DFT results

| crystal | space group | method | result |
|---|---|---|---|
| intermetallic TiIr$_2$Ga$_2$ | Pmmn | r²SCAN | Im ε$_{inter}$ at ħω = 3 eV 18; Im ε$_{inter}$ at ħω = 5 eV 10 |
| intermetallic Pd$_3$Zn$_7$ | C2/m | r²SCAN | Im ε$_{inter}$ at ħω = 3 eV 9.1; Im ε$_{inter}$ at ħω = 5 eV 6.5 |
| calcium lanthanum magnesium germanide (CaLaMg$_2$Ge$_2$) | P$\bar{3}$m1 | r²SCAN | Im ε$_{inter}$ at ħω = 3 eV 17; Im ε$_{inter}$ at ħω = 5 eV 7.8 |
| yttrium scandium selenide (Y$_6$ScSe$_8$) | Fm$\bar{3}$m | r²SCAN+rVV10 | Im ε$_{inter}$ at ħω = 3 eV 0.74; Im ε$_{inter}$ at ħω = 5 eV 6.7 |
| intermetallic LaCo$_2$Zn | R$\bar{3}$m | r²SCAN | Im ε$_{inter}$ at ħω = 3 eV 12; Im ε$_{inter}$ at ħω = 5 eV 4.9 |
| zirconium copper germanide (Zr$_5$CuGe$_3$) | P6$_3$/mcm | r²SCAN | Im ε$_{inter}$ at ħω = 0.5 eV 63; Im ε$_{inter}$ at ħω = 0.75 eV 23; Im ε$_{inter}$ at ħω = 1 eV 19; Im ε$_{inter}$ at ħω = 1.25 eV 22; Im ε$_{inter}$ at ħω = 1.5 eV 20; Im ε$_{inter}$ at ħω = 2 eV 17 |
| Ca2Ni3CuP4 | P-4m2 | r²SCAN | Im ε$_{inter}$ at ħω = 0.5 eV 55; Im ε$_{inter}$ at ħω = 0.75 eV 40; Im ε$_{inter}$ at ħω = 1 eV 36; Im ε$_{inter}$ at ħω = 1.25 eV 22; Im ε$_{inter}$ at ħω = 1.5 eV 13; Im ε$_{inter}$ at ħω = 2 eV 9.4 |
| BaNi2In | R-3m | r²SCAN | Im ε$_{inter}$ at ħω = 3 eV 7.0; Im ε$_{inter}$ at ħω = 5 eV 3.8 |
| Sn$_2$PbPo$_3$ | Immm | r²SCAN+rVV10 | Im ε$_{inter}$ at ħω = 0.5 eV 18; Im ε$_{inter}$ at ħω = 0.75 eV 31; Im ε$_{inter}$ at ħω = 1 eV 55; Im ε$_{inter}$ at ħω = 1.25 eV 101; Im ε$_{inter}$ at ħω = 1.5 eV 107; Im ε$_{inter}$ at ħω = 2 eV 38 |
| scandium ruthenium indium germanide (Sc$_3$RuIn$_3$Ge$_2$) | P$\bar{6}$2m | r²SCAN | Im ε$_{inter}$ at ħω = 3 eV 24; Im ε$_{inter}$ at ħω = 5 eV 9.6 |
| intermetallic La$_4$AgIn$_{12}$ | Im$\bar{3}$m | r²SCAN | Im ε$_{inter}$ at ħω = 0.5 eV 83; Im ε$_{inter}$ at ħω = 0.75 eV 73; Im ε$_{inter}$ at ħω = 1 eV 59; Im ε$_{inter}$ at ħω = 1.25 eV 48; Im ε$_{inter}$ at ħω = 1.5 eV 38; Im ε$_{inter}$ at ħω = 2 eV 20 |
| Ca3Ni7In2 | R-3m | r²SCAN | Im ε$_{inter}$ at ħω = 0.5 eV 99; Im ε$_{inter}$ at ħω = 0.75 eV 55; Im ε$_{inter}$ at ħω = 1 eV 42; Im ε$_{inter}$ at ħω = 1.25 eV 27; Im ε$_{inter}$ at ħω = 1.5 eV 21; Im ε$_{inter}$ at ħω = 2 eV 14 |
| UNI | P4/nmm | r²SCAN+rVV10 | Im ε$_{inter}$ at ħω = 0.5 eV 6.0; Im ε$_{inter}$ at ħω = 0.75 eV 9.2; Im ε$_{inter}$ at ħω = 1 eV 6.4; Im ε$_{inter}$ at ħω = 1.25 eV 4.1; Im ε$_{inter}$ at ħω = 1.5 eV 4.3; Im ε$_{inter}$ at ħω = 2 eV 3.5 |
| Ca2Au3Ga6 | P-62m | r²SCAN | Im ε$_{inter}$ at ħω = 3 eV 13; Im ε$_{inter}$ at ħω = 5 eV 5.2 |
| intermetallic Ca$_5$In$_2$ | R$\bar{3}$m | r²SCAN | Im ε$_{inter}$ at ħω = 3 eV 7.1; Im ε$_{inter}$ at ħω = 5 eV 3.1 |
| Ti$_4$Sc$_2$Si$_3$N$_3$ | C2/c | r²SCAN | Im ε$_{inter}$ at ħω = 0.5 eV 78; Im ε$_{inter}$ at ħω = 0.75 eV 49; Im ε$_{inter}$ at ħω = 1 eV 37; Im ε$_{inter}$ at ħω = 1.25 eV 29; Im ε$_{inter}$ at ħω = 1.5 eV 23; Im ε$_{inter}$ at ħω = 2 eV 17 |
| intermetallic W$_3$Ru | Pm$\bar{3}$n | r²SCAN | Im ε$_{inter}$ at ħω = 3 eV 24; Im ε$_{inter}$ at ħω = 5 eV 12 |
| ScAu5 | Cmmm | r²SCAN | Im ε$_{inter}$ at ħω = 0.5 eV 53; Im ε$_{inter}$ at ħω = 0.75 eV 42; Im ε$_{inter}$ at ħω = 1 eV 31; Im ε$_{inter}$ at ħω = 1.25 eV 23; Im ε$_{inter}$ at ħω = 1.5 eV 20; Im ε$_{inter}$ at ħω = 2 eV 12 |
| intermetallic Sr$_5$CaZn$_6$ | Cmmm | r²SCAN | Im ε$_{inter}$ at ħω = 0.5 eV 66; Im ε$_{inter}$ at ħω = 0.75 eV 42; Im ε$_{inter}$ at ħω = 1 eV 16; Im ε$_{inter}$ at ħω = 1.25 eV 9.4; Im ε$_{inter}$ at ħω = 1.5 eV 7.4; Im ε$_{inter}$ at ħω = 2 eV 12 |
| Fe2Co | Cmcm | r²SCAN | Im ε$_{inter}$ at ħω = 0.5 eV 25; Im ε$_{inter}$ at ħω = 0.75 eV 24; Im ε$_{inter}$ at ħω = 1 eV 22; Im ε$_{inter}$ at ħω = 1.25 eV 21; Im ε$_{inter}$ at ħω = 1.5 eV 19; Im ε$_{inter}$ at ħω = 2 eV 18 |
| intermetallic Mg$_3$AgAu$_2$ | P$\bar{3}$m1 | r²SCAN | Im ε$_{inter}$ at ħω = 3 eV 3.0; Im ε$_{inter}$ at ħω = 5 eV 3.1 |
| intermetallic La$_3$IrPd$_2$ | Cmmm | r²SCAN | Im ε$_{inter}$ at ħω = 0.5 eV 46; Im ε$_{inter}$ at ħω = 0.75 eV 15; Im ε$_{inter}$ at ħω = 1 eV 12; Im ε$_{inter}$ at ħω = 1.25 eV 18; Im ε$_{inter}$ at ħω = 1.5 eV 20; Im ε$_{inter}$ at ħω = 2 eV 19 |
| scandium platinum silicide (Sc$_3$PtSi$_3$) | C2/m | r²SCAN | Im ε$_{inter}$ at ħω = 3 eV 13; Im ε$_{inter}$ at ħω = 5 eV 11 |
| CaNiGa3 | I4mm | r²SCAN | Im ε$_{inter}$ at ħω = 0.5 eV 54; Im ε$_{inter}$ at ħω = 0.75 eV 36; Im ε$_{inter}$ at ħω = 1 eV 34; Im ε$_{inter}$ at ħω = 1.25 eV 25; Im ε$_{inter}$ at ħω = 1.5 eV 24; Im ε$_{inter}$ at ħω = 2 eV 14 |